{"compound": "wurtzite aluminium nitride", "space_group": "P63mc", "system": "pair made of Al-site Ge and N-site S, charge -1, spin 1/2, about Cs symmetry, nucleus: Al with 4 N at 1.89 to 1.92 Å and 1 Ge at 2.58 Å, 2.58 Å from the atom with the most spin, mean of 2 alike", "method": "DFT-HSE06", "remark": "the isotropic part lacks core polarization", "isotropic ²⁷Al hyperfine coupling a [MHz]": 3.04, "axial ²⁷Al hyperfine coupling b (A∥ = a + 2b) [MHz]": 5.75}
{"compound": "Cu at the coincidence interface of Ir(111) with Ti(0001)", "system": "substituting for Ir 3.3 Å from the interface plane, one solute atom per 1.02 nm², matched at 16:13 surface cells, rotated by 13.9°, Ti strained by 2.7% and 2.7%", "method": "DFT-r2SCAN", "remark": "not checked against measurements; an idealized interface, with no sites tried inside the Ti; the interface's composition is only metastable; a lower structure may exist", "segregation energy from a substitutional site in bulk Ir (negative if bound) [eV]": -0.24}
{"compound": "an adlayer of Cp on Mo/Si-terminated tetragonal MoSi2(110)", "system": "1.61 nm² cell", "method": "r²SCAN+rVV10//rev-vdW-DF2", "remark": "not checked against measurements; the surface itself rearranges; a forced packing, past saturation", "mean formation energy per adsorbate (5.6 per nm², against CH4(g) and H2(g)) [eV]": 6.95}
{"compound": "amorphous indium gallium zinc oxide with an atomic ratio of In:Ga:Zn = 5:1:6", "system": "O atom (bonded to 2 In and 2 Zn; 3.21 Å from the defect) at an O vacancy (charge 0; the missing O was bonded to 3 In and 1 Zn; nearest metals Zn at 1.6 Å, In at 2.1 Å, In at 2.3 Å, In at 2.8 Å and In at 2.9 Å)", "method": "LAK on r²SCAN geometries", "remark": "such values missed their lab check; a learned potential made the glass; the sign means little, as η is near 1", "quadrupole coupling C_Q of ¹⁷O [MHz]": -2.37}
{"compound": "AlH(CH3)2* dissociation to AlH(CH3)* and CH3* on the Al-terminated RuAl(100) surface at a precoverage of 22.3 Ru nm⁻²", "system": "1.07 nm² of surface per periodic cell", "method": "RPBE//rev-vdW-DF2", "remark": "a bond is so stretched that an adsorbate may be little more than its pieces; the program warned about an electronic state; the surface itself rearranges; the layer rearranges into a lower form than its reference; the layer has a lower arrangement that the search missed; the layer is metastable; further bonds break past the saddle", "reverse activation barrier from the separately adsorbed products [eV]": 0.59}
{"compound": "Ge(110), with one H on each top Ge atom", "system": "etch step Br2(g) → Br (on a further Ge and a further Ge) + Br (on a further H), with the surface's Ge-Ge and Ge-H parted, which frees HBr (the first reaction of Br2 near the Ge-Ge back bond of (*Ge)(*GeH)2GeH), 1.36 nm² cell", "method": "r²SCAN+rVV10", "remark": "so low a frequency is only rough", "lower bound on the transition state's imaginary frequency [cm-1]": 56}
{"compound": "clean monoclinic HfO2(-111) surface", "system": "F atom (in C5HF6O2; bonded to C; F-C 1.33 Å; one of 2 alike) of reacted hexafluoroacetylacetone (enol) (split into C5HF6O2 (on Hf) and H (on O)), surface coverage 0.76 nm⁻²", "method": "r²SCAN ΔSCF on r²SCAN+rVV10 geometries", "remark": "not checked against measurements; other products may be lower", "core-level F 1s binding-energy shift (relative to F bonded to C in gaseous Hhfac, a mean over 3 such atoms) [eV]": -0.51, "initial-state part of the F 1s shift (relative to F bonded to C in gaseous Hhfac, a mean over 3 such atoms) [eV]": 0.60, "final-state (screening) part of the F 1s shift (relative to F bonded to C in gaseous Hhfac, a mean over 3 such atoms) [eV]": -1.11}
{"compound": "first intermediate in the aqueous cleavage of the Si-Si bond of SiH2(OH)-SiH3 (a cluster model of silicon) by F⁻ with NH4⁺", "system": "3 further explicit waters, etchant at 1 mol/L, its parts already together, associative path; at this point: adduct", "method": "B3LYP-D4/C-PCM", "Si-Si distance (bond to the leaving group) [Å]": 2.360, "Si-F distance (new bond) [Å]": 1.857, "angle between the new bond and the bond to the leaving group [degrees]": 90}
{"compound": "c-boron nitride", "system": "pair made of B-site Si and a N monovacancy, q = 0, S = 1, approx. C3v", "method": "r²SCAN on HSE06 geometries", "net spin on all the B atoms [electrons]": 1.24, "net spin on all the N atoms [electrons]": 0.41, "net spin on all the Si atoms [electrons]": 0.35}
{"compound": "amorphous indium gallium zinc oxide with an atomic ratio of In:Ga:Zn = 4:1:1", "system": "O atom (bonded to 4 In; 2.81 Å from the defect) at an O vacancy holding one H (charge -1; as H on metal; the missing O was bonded to 3 In and 1 Zn; nearest metals In at 1.9 Å, Zn at 2.2 Å, In at 2.3 Å, In at 2.5 Å and Ga at 3.2 Å)", "method": "HSE06 on r²SCAN geometries", "remark": "such values missed their lab check; a learned potential made the glass; it may ionize in a larger cell; metals trap two of the electrons, and in HSE06 such forms are almost never as stable as charge +1", "quadrupole coupling C_Q of ¹⁷O [MHz]": 3.29}
{"compound": "indium gallium zinc oxide", "space_group": "P2/m", "system": "Ga-site Mn, Ga and Zn ordered in rows, charge -1, spin 5/2, about Cs symmetry, nucleus: Ga with 5 O at 1.84 to 2.22 Å, 3.33 Å from the atom with the most spin, mean of 2 alike", "method": "PBEsol on HSE06 geometries", "remark": "the sign means little, as η is near 1", "quadrupole coupling eQVzz/h of ⁶⁹Ga [MHz]": 15.2}
{"compound": "ZrO2 (polar orthorhombic Pca2₁) doped with In on 6.25% of the cation sublattice and charge-balanced by vacancies on 1.56% of O sites", "system": "(001) film, -2% biaxial strain, Zr30In2O63 SQS cell, homogeneous polarization switching via the tetragonal phase", "method": "HSE06 on r²SCAN+rVV10 geometries", "remark": "not checked against measurements", "switching barrier [meV per formula unit]": 29.0}
{"compound": "elemental silicon", "space_group": "Fd-3m", "system": "Zn on Si's site at the Frank partial of interstitial type, Burgers vector 1/3⟨111⟩, line along ⟨110⟩, fault plane (111), core structure: 5/7 ring, with every atom fourfold, one defect per 15.4 Å of line", "method": "HSE06 on r²SCAN geometries", "remark": "the same calculation in r2SCAN missed its lab check", "binding energy to the dislocation (positive if they attract, Fermi level 0.19 eV above the valence band) [eV]": 2.48, "binding energy to the dislocation (positive if they attract, Fermi level 0.8 eV above the valence band) [eV]": 1.76}
{"compound": "a-InZnO (In:Zn = 1:3)", "system": "O atom (bonded to 1 In and 3 Zn; 3.10 Å from the defect) at interstitial H (charge +1; as a hydroxyl; nearest metals Zn at 2.3 Å, Zn at 2.4 Å, Zn at 2.5 Å, Zn at 2.8 Å and In at 3.3 Å)", "method": "HSE06 on r²SCAN geometries", "remark": "such values missed their lab check; a learned potential made the glass; includes a lasting rearrangement of the glass", "quadrupole coupling C_Q of ¹⁷O [MHz]": 2.48}
{"compound": "reaction Co(cyclo[C(CHCH3)CHCHCHCH])(EtCp)* → Co(EtCp)* + cyclo[C(CHCH3)CHCHCHCH]* on Si-terminated CoSi2(111) precovered with 16.1 Si per nm²", "system": "1.49 nm² of surface per periodic cell", "method": "rev-vdW-DF2", "remark": "DFT didn't follow the whole path", "Co-C distance in the transition state (breaking bond) [Å]": 2.05, "magnitude of the transition state's imaginary frequency (rigid slab) [cm-1]": 77, "net Bader charge on the adsorbate in the transition state [e]": -0.86, "zero-point correction to the forward barrier [eV]": -0.13}
{"compound": "2H-moly disulfide", "space_group": "P63/mmc", "system": "pair made of S-site C and Mo-site Re, 2H polytype, at the measured lattice, charge 0, Cs symmetry, local vibrational mode: the 2nd highest of 3", "method": "DFT-HSE06", "harmonic wavenumber [cm-1]": 602}
{"compound": "3C-carborundum", "system": "Si-site Cu, 3C polytype, charge -1, spin 1, about C3v symmetry, nucleus: Si with 4 C at 1.84 to 1.90 Å, 3.13 Å from the atom with the most spin, mean of 3 alike", "method": "DD-PBE0 on HSE06 geometries", "net spin on the atom (in its Voronoi cell) [electrons]": 0.002}
{"compound": "monoclinic-phase (001) HfO2 on top of a-SiO2", "system": "Si atom (bonded to 4 O at 1.62 to 1.67 Å; 5.1 Å from the defect's centre; 0.6 Å into the amorphous SiO2 from the interface) at interstitial H (charge +1; 0.6 Å into the amorphous SiO2 from the interface) in a stack", "method": "PBEsol ΔSCF on HSE06 geometries", "remark": "atoms' shifts narrowly missed their lab check; one small model of the interface; the frozen core made Si's shifts 12% too large in test molecules", "core-level Si 2p binding-energy shift (relative to the mean line inside the amorphous SiO2 without the defect) [eV]": 0.06, "initial-state part of the Si 2p shift (relative to the mean line inside the amorphous SiO2 without the defect) [eV]": 0.58, "final-state (screening) part of the Si 2p shift (relative to the mean line inside the amorphous SiO2 without the defect) [eV]": -0.52}
{"compound": "reaction Ru(cymene)(chd)* → Ru(cymene)* + chd* on Ru(0001) precovered with 3.8 NH per nm²", "system": "1.59 nm² cell, chd: 1,3-cyclohexadiene, cymene: p-cymene", "method": "r²SCAN+rVV10//rev-vdW-DF2", "remark": "the same calculation in rev-vdW-DF2 missed its lab check on clean surfaces' barriers; the path may rise further; any barrier to entering the layer is left out; only an estimate, as no saddle converged", "energy of the transition state relative to the gas-phase reactant [eV]": -0.18}
{"compound": "tetragonal P4mm PbZr0.5Ti0.5O3(001) ferroelectric capacitor with Ag(001) electrodes under short-circuit boundary conditions", "system": "16 cation planes thick, ending in (Zr,Ti)O2 below and PbO above, ordered alloy, fcc Ag strained to fit the film, single domain, at the bottom electrode", "method": "LDA on r²SCAN+rVV10 geometries", "remark": "the same calculation in r2SCAN+rVV10 missed its lab check; sensitive to the k-mesh; an interface reacted; a band edge may be pinned at the Fermi level; includes any change in the interface's bonding", "change in the electron barrier on polarization switching (pointing away from the electrode minus toward it) [eV]": 1.57}
{"compound": "α-cristobalite SiO2(101) with 4.9 OCH3 per nm²", "system": "O atom (in HO2; bonded to O, and to C of the surface) of reacted O2 (turned into HO2 (with H from the slab, on C)), coverage 0.61 per nm²", "method": "HSE06 ΔSCF on r²SCAN+rVV10 geometries", "remark": "not checked against measurements; other products may be lower; less sure, as electrons probably drifted into a level that the hole pulls down", "core-level O 1s binding-energy shift (relative to O bonded to 2 H in gaseous H2O) [eV]": -1.07}
{"compound": "WF6 adsorbed on fluorinated wurtzite ZnO(0001), with 5.6 bridging F per nm²", "system": "not dissociated, surface concentration 0.92E14 cm-2", "method": "rev-vdW-DF2//r²SCAN+rVV10", "remark": "not checked against measurements; the slab has an unscreened polarization field; at best metastable, as a reacted form is lower in r2SCAN+rVV10; a bond of the surface opens", "adsorption energy (negative if bound) [eV]": -0.64}
{"compound": "amorphous indium gallium zinc oxide with an atomic ratio of In:Ga:Zn = 1:4:1", "system": "Zn atom (bonded to 4 O; 3.65 Å from the defect) at an O vacancy with one H 3.1 Å away (charge -1; as H on metal; the missing O was bonded to 3 Ga; the metals nearest to the vacant site are Ga at 1.6 Å, Ga at 2.3 Å, Ga at 2.6 Å, Ga at 3.0 Å and Zn at 3.2 Å)", "method": "LAK on r²SCAN geometries", "remark": "such values missed their lab check; a learned potential made the glass; it may ionize in a larger cell; metals trap two of the electrons, and in HSE06 such forms are almost never as stable as charge +1; includes a lasting rearrangement of the glass", "quadrupole coupling C_Q of ⁶⁷Zn [MHz]": -10.9}
{"compound": "thermal ALD of Co on Co(0001) from Co[CH3C(NCH3)2]2, then SiH4", "system": "doses: 10 Pa for 2 s then 100 Pa for 10 s, with 5 s purges, Me-amd: N,N'-dimethylacetamidinate", "method": "a mean-field microkinetic model on RPBE//rev-vdW-DF2 (worse than guessing on published processes)", "remark": "this model missed its lab check; the model has no sink for the precursor's carbon, so any that stays limits growth; saturation is unsure, as dense layers rebuild the surface; no growth of Co, with solid Si favoured; that may be false, as this functional puts deposition too far uphill", "net Co growth per cycle (100 °C) [atoms/nm²]": 0.00, "net Co growth per cycle (200 °C) [atoms/nm²]": 0.00, "net Co growth per cycle (300 °C) [atoms/nm²]": 0.00, "net Co growth per cycle (400 °C) [atoms/nm²]": 0.00}